OH-terminated amorphous HfO<sub>2</sub> (6.7 OH nm⁻²), Cl atom (bonded to Sn; accepting an H bond from O; one of 3 alike) of intact adsorbed SnCl4, coverage 0.84 per nm² / r²SCAN on r²SCAN+rVV10 geometries (remark: one small patch, and a learned potential made the glass) / Bader effective charge of chlorine in the ground state -0.61 e / Bader charge of Cl with the core hole (hole charge included) 0.07 e / gain in QTAIM electron population of the adsorbate due to the core hole (exaggerates the charge transfer) 0.15 / full span of initial-state Cl 2p3/2 XPS shifts within the set of like atoms (highest − lowest) 0.16 eV